Computed values

Cd3TeSe2 in Cmc2_1 by r2SCAN+rVV10 => hydrogenic donor ionization energy ED 13.6 meV, aB* of a hydrogen-like donor 53.2 Å, static dielectric constant for point-charge screening 9.9